Computed values

crystal & case & method & remark & result \\
\hline
amorphous Al2O3 with 7.2 OH per nm² & reaction O-[C4H12NSi]* + WCl5 → O-WCl4* + [C4H12NSi]Cl at a full inhibitor layer of bis(dimethylamino)dimethylsilane (bound by SiMe2(NMe2)2 + H* → SiC4H12N* + C2H7N; 1.8 per nm²), less one molecule per cell,, 1.11 nm² cell & r2SCAN+rVV10 & not checked against measurements; an unconfirmed saddle; one patch of a glass that a learned potential made; other bonds change too; the slab has a lower form & apparent barrier (transition state vs. separated reactants) -0.96 eV; activation barrier from the adsorbed state 0.99 eV \\
amorphous SiO2 surface bearing 4.1 OH groups per nm² & reaction O-H* + Hf(NMe2)4 → O-Hf(NMe2)3* + HNMe2 (Hf(NMe2)4 = tetrakis(dimethylamido)hafnium) at a full inhibitor layer of 1,2,4-triazole (bound by triazole + OH* → C2H2N3* + H2O; 3.4 per nm²), less one molecule per cell,, 1.45 nm² periodic slab model & r2SCAN+rVV10 & not checked against measurements; from a constrained structure, not a true saddle; one patch of a glass that a learned potential made; the slab has a lower form & apparent barrier (transition state vs. separated reactants) -1.42 eV \\